DFT results

crystal	space group	method	result
orthorhombic C8H18BrLiN2O4	Fdd2, No. 43	r2SCAN+rVV10	electrons per atom (filled shells, H 1s) 0.6; band centre from the valence band top (filled shells, H 1s) -5.51 eV; electrons per atom (filled shells, Br 4p) 5.7; band centre from the valence band top (filled shells, Br 4p) -0.08 eV
orthorhombic AgMg5La6	Cmmm, No. 65	r2SCAN	electrons per atom (filled shells, La 5d) 2.7; band centre from the Fermi level (filled shells, La 5d) -1.16 eV; electrons per atom (filled shells, La 4f) 0.1; band centre from the Fermi level (filled shells, La 4f) -0.71 eV; electrons per atom (filled shells, Ag 4d) 9.8; band centre from the Fermi level (filled shells, Ag 4d) -4.78 eV
orthorhombic Co2LaSi4	Pnma, No. 62	r2SCAN	electrons per atom (filled shells, La 5d) 2.4; band centre from the Fermi level (filled shells, La 5d) -3.30 eV; electrons per atom (filled shells, La 4f) 0.2; band centre from the Fermi level (filled shells, La 4f) -2.05 eV; electrons per atom (filled shells, Co 3d) 8.1; band centre from the Fermi level (filled shells, Co 3d) -2.40 eV
triclinic AcNpO6H2	P-1, No. 2	r2SCAN	electrons per atom (filled shells, Ac 6d) 0.9; band centre from the valence band top (filled shells, Ac 6d) -2.65 eV; electrons per atom (filled shells, Ac 5f) 0.4; band centre from the valence band top (filled shells, Ac 5f) -1.93 eV; electrons per atom (filled shells, Np 6d) 1.7; band centre from the valence band top (filled shells, Np 6d) -3.26 eV
Pt15Zn4Sn	P4/mmm	r2SCAN	electrons per atom (filled shells, Sn 5p) 2.5; band centre from the Fermi level (filled shells, Sn 5p) -5.24 eV
orthorhombic Au4Ba3	Immm, No. 71	r2SCAN	electrons per atom (filled shells, Ba 5p) 6.0; band centre from the Fermi level (filled shells, Ba 5p) -14.20 eV; electrons per atom (filled shells, Au 5d) 9.8; band centre from the Fermi level (filled shells, Au 5d) -4.50 eV
tetragonal AgPd6Rh	P4/mmm, No. 123	r2SCAN	electrons per atom (filled shells, Rh 4d) 8.1; band centre from the Fermi level (filled shells, Rh 4d) -2.51 eV; electrons per atom (filled shells, Pd 4d) 9.3; band centre from the Fermi level (filled shells, Pd 4d) -2.57 eV; electrons per atom (filled shells, Ag 4d) 9.8; band centre from the Fermi level (filled shells, Ag 4d) -4.22 eV
rhombohedral CsCrN6H18Cl4O8	R-3, No. 148	r2SCAN+U+rVV10	electrons per atom (filled shells, Cs 5p) 6.0; band centre from the valence band top (filled shells, Cs 5p) -5.25 eV; electrons per atom (filled shells, Cr 3d) 4.2; band centre from the valence band top (filled shells, Cr 3d) -1.03 eV; electrons per atom (filled shells, O 2p) 4.7; band centre from the valence band top (filled shells, O 2p) -2.74 eV
orthorhombic BiCm3O7	Cmcm, No. 63	r2SCAN	electrons per atom (filled shells, Bi 6s) 1.0; band centre from the valence band top (filled shells, Bi 6s) -9.85 eV; electrons per atom (filled shells, Bi 6p) 1.1; band centre from the valence band top (filled shells, Bi 6p) -5.23 eV; electrons per atom (filled shells, Cm 6d) 1.1; band centre from the valence band top (filled shells, Cm 6d) -3.37 eV
Y3Ga2Al	Pnma	r2SCAN	electrons per atom (filled shells, Al 3p) 2.2; band centre from the Fermi level (filled shells, Al 3p) -2.67 eV
ZnMnIrO6	P-31c	r2SCAN+U	electrons per atom (filled shells, O 2p) 4.9; band centre from the valence band top (filled shells, O 2p) -3.53 eV
YSGG garnet	-	r2SCAN	electrons per atom (filled shells, Ga 4p) 0.8; band centre from the valence band top (filled shells, Ga 4p) -2.92 eV; electrons per atom (filled shells, O 2p) 5.0; band centre from the valence band top (filled shells, O 2p) -1.71 eV
tetragonal Rh2Mg9La	I4_1/amd, No. 141	r2SCAN	electrons per atom (filled shells, La 5d) 2.9; band centre from the Fermi level (filled shells, La 5d) -1.35 eV; electrons per atom (filled shells, La 4f) 0.1; band centre from the Fermi level (filled shells, La 4f) -0.97 eV; electrons per atom (filled shells, Rh 4d) 9.0; band centre from the Fermi level (filled shells, Rh 4d) -2.07 eV
Hf2CuSb3	P-4m2	r2SCAN	electrons per atom (filled shells, Sb 5p) 3.6; band centre from the Fermi level (filled shells, Sb 5p) -2.96 eV
monoclinic GaZn5Ti4	C2/m, No. 12	r2SCAN	electrons per atom (filled shells, Ga 4p) 3.0; band centre from the Fermi level (filled shells, Ga 4p) -3.08 eV
orthorhombic Sn2K2RbCl7	Imm2, No. 44	r2SCAN+rVV10	electrons per atom (filled shells, Rb 4p) 6.0; band centre from the valence band top (filled shells, Rb 4p) -10.57 eV; electrons per atom (filled shells, K 3p) 6.0; band centre from the valence band top (filled shells, K 3p) -12.88 eV; electrons per atom (filled shells, Sn 5s) 1.9; band centre from the valence band top (filled shells, Sn 5s) -5.04 eV
Zr3Pt2AuZn3	P-62m	r2SCAN	electrons per atom (filled shells, Zn 3d) 9.9; band centre from the Fermi level (filled shells, Zn 3d) -7.38 eV
hexagonal AlCdCe3S7	P6_3, No. 173	r2SCAN	electrons per atom (filled shells, Ce 5d) 1.7; electrons per atom (filled shells, Ce 4f) 1.2; band centre from the valence band top (filled shells, Ce 4f) -0.29 eV; electrons per atom (filled shells, Cd 4d) 10; band centre from the valence band top (filled shells, Cd 4d) -9.14 eV; electrons per atom (filled shells, Al 3p) 1.6
orthorhombic PtBa2Ge3	Fmmm, No. 69	r2SCAN	electrons per atom (filled shells, Ge 4p) 3.2; band centre from the Fermi level (filled shells, Ge 4p) -2.60 eV
Ba5SrZn4	P4/mmm	r2SCAN	electrons per atom (filled shells, Ba 5p) 6.0; band centre from the Fermi level (filled shells, Ba 5p) -14.20 eV; electrons per atom (filled shells, Zn 3d) 10; band centre from the Fermi level (filled shells, Zn 3d) -7.18 eV
rhombohedral Rh4MnGe2	R-3m, No. 166	r2SCAN	electrons per atom (filled shells, Ge 4p) 2.7; band centre from the Fermi level (filled shells, Ge 4p) -4.34 eV
tetragonal Ag3CuZr8	P4/mmm, No. 123	r2SCAN	electrons per atom (filled shells, Zr 4d) 3.1; band centre from the Fermi level (filled shells, Zr 4d) -1.63 eV; electrons per atom (filled shells, Cu 3d) 9.7; band centre from the Fermi level (filled shells, Cu 3d) -3.46 eV; electrons per atom (filled shells, Ag 4d) 9.7; band centre from the Fermi level (filled shells, Ag 4d) -5.45 eV
orthorhombic AlGaSc4O	Cmcm, No. 63	r2SCAN	electrons per atom (filled shells, Sc 3d) 1.7; band centre from the Fermi level (filled shells, Sc 3d) -2.02 eV; electrons per atom (filled shells, Ga 4s) 1.3; band centre from the Fermi level (filled shells, Ga 4s) -6.36 eV; electrons per atom (filled shells, Ga 4p) 2.8; band centre from the Fermi level (filled shells, Ga 4p) -1.70 eV
hexagonal In5Pt6B2	P-62m, No. 189	r2SCAN	electrons per atom (filled shells, Pt 5d) 8.9; band centre from the Fermi level (filled shells, Pt 5d) -4.36 eV; electrons per atom (filled shells, In 5s) 1.2; band centre from the Fermi level (filled shells, In 5s) -6.13 eV; electrons per atom (filled shells, In 5p) 1.9; band centre from the Fermi level (filled shells, In 5p) -4.32 eV
triclinic C12H8MnN2Se3Sn	P-1, No. 2	r2SCAN+rVV10	electrons per atom (filled shells, N 2p) 3.3; band centre from the valence band top (filled shells, N 2p) -5.54 eV; electrons per atom (filled shells, H 1s) 0.6; band centre from the valence band top (filled shells, H 1s) -6.98 eV; electrons per atom (filled shells, Mn 3d) 5.3; band centre from the valence band top (filled shells, Mn 3d) -2.57 eV
CsHgPuSe3	Cmcm	r2SCAN+rVV10	electrons per atom (filled shells, Cs 5p) 6.0; band centre from the valence band top (filled shells, Cs 5p) -8.97 eV; electrons per atom (filled shells, Hg 5d) 9.9; band centre from the valence band top (filled shells, Hg 5d) -7.60 eV; electrons per atom (filled shells, Pu 6d) 2.1; electrons per atom (filled shells, Pu 5f) 5.4
BiTa(P2O7)2	P21/c	r2SCAN	electrons per atom (filled shells, Bi 6s) 1.9; band centre from the valence band top (filled shells, Bi 6s) -7.10 eV; electrons per atom (filled shells, Bi 6p) 1.1; band centre from the valence band top (filled shells, Bi 6p) -5.06 eV; electrons per atom (filled shells, Ta 5d) 2.3; band centre from the valence band top (filled shells, Ta 5d) -5.37 eV
orthorhombic NiO2F	C222_1, No. 20	r2SCAN+U	electrons per atom (filled shells, Ni 3d) 8.1; band centre from the Fermi level (filled shells, Ni 3d) -3.75 eV; electrons per atom (filled shells, O 2p) 4.2; band centre from the Fermi level (filled shells, O 2p) -5.15 eV; electrons per atom (filled shells, F 2p) 5.7; band centre from the Fermi level (filled shells, F 2p) -4.34 eV
rhombohedral Al2AgCa	R-3m, No. 166	r2SCAN	electrons per atom (filled shells, Ag 4d) 9.8; band centre from the Fermi level (filled shells, Ag 4d) -5.65 eV; electrons per atom (filled shells, Al 3p) 2.7; band centre from the Fermi level (filled shells, Al 3p) -2.90 eV
SrCa3Ag4	P4/mmm	r2SCAN	electrons per atom (filled shells, Ag 4d) 9.9; band centre from the Fermi level (filled shells, Ag 4d) -5.02 eV
tetragonal SnKCsI4	I4mm, No. 107	r2SCAN+rVV10	electrons per atom (filled shells, Sn 5p) 1.8; electrons per atom (filled shells, I 5p) 5.5; band centre from the valence band top (filled shells, I 5p) -2.59 eV
monoclinic Cu2Mg4Ca3	C2/m, No. 12	r2SCAN	electrons per atom (filled shells, Cu 3d) 9.9; band centre from the Fermi level (filled shells, Cu 3d) -3.13 eV